Simulation summary

Within r2SCAN meta-GGA, Br on As's site in zinc-blende InAs (space group F-43m) (charge +2) (remark: the host's gap nearly or wholly closes in this functional) is found to have a spring constant along the Br–In axis for each of the 4 nearest In atoms of 0.3 eV/Å².